{"compound": "triclinic Rb4CuSi2O7", "space_group": "P-1, no. 2", "method": "HSE06", "calculated band gap [eV]": 3.81}
{"compound": "rhombohedral MgAl4VO8", "space_group": "R3m, no. 160", "method": "HSE06", "calculated band gap [eV]": 2.24}